Within r2SCAN, WTeO6 (R-3) (evaluated at temperature T = 600 K) is found to have a frequency below which heat is carried (50%) of 95 cm-1 and a frequency below which heat is carried (90%) of 167 cm-1.